Computed values

MgSO4 (I-4) by HSE06+BSE -> binding energy of the lowest direct exciton 1.974 eV, refractive index at 589 nm with excitons 1.475 [experimental value: MgSO4 (phase not stated): refractive index 1.56 (293 K)]
B1 magnesium selenide, +3.6% shear deformation between [110] and [001] by DFT-r2SCAN -> mean lattice thermal conductivity at 300 K 10.50 W/(m K), mean lattice thermal conductivity at 300 K with a single isotope of each element 10.84 W/(m K)
KGaGe (P63/mmc) by PET-MAD-S 1.6+D3(BJ) (machine-learned potential) -> shear modulus (Hill average) 26.53 GPa, Young's modulus (Hill average) 62.97 GPa, elastic constant C11 110.6 GPa, elastic constant C12 26.38 GPa, elastic constant C13 6.68 GPa, elastic constant C33 41.63 GPa
monoclinic CaMg₃O₂S₂ (C2, #5) by r²SCAN+rVV10 -> formation energy -2.32 eV per atom
tetragonal TlNaCdSnS₄ (I-4, #82) by vdW-DF-cx (remark: doubtful: it relaxed to a cell whose proportions differ from the given one's by over 8%; without LO-TO splitting) -> highest zone-center phonon frequency 340 cm⁻¹
monoclinic RbAgZnS₂ (C2/c, #15) by PET-OMat-S+D3(BJ) (machine-learned potential) -> formation energy -0.76 eV per atom
BaVN3 (Cmcm), at 8 GPa by PET-MAD-S 1.6 (machine-learned potential) (remark: without LO-TO splitting) -> highest zone-center phonon frequency 1215 cm⁻¹
rhombohedral Ga₂Al₂P₃Sb (R3m, #160) by PET-OMat-S (machine-learned potential) -> lowest optical phonon at the zone centre (negative if imaginary) 51.65 cm⁻¹, mean lattice thermal conductivity at 300 K 14.78 W/(m K), lattice thermal conductivity across the c axis at 300 K 17.95 W/(m K), mean lattice thermal conductivity at 300 K with a single isotope of each element 15.08 W/(m K)